Calculations on Au2Hg6SO3 (Pmm2) with DFT-LDA (remark: doubtful: it includes the strain energy of another functional's geometry) yield an enthalpy of mixing ΔH_mix from the Pmma end members AuHg3O2 and AuHg3S2 of 35.81 meV per atom.